[GGA-PBEsol] Hf6C (space group P-31m), dilute Rh solute: solution energy of Rh relative to its pure element = 0.11 eV, Rh dissolution enthalpy under solute-saturated conditions = 1.92 eV, Rh solute misfit volume ΔV = -10.0 Å^3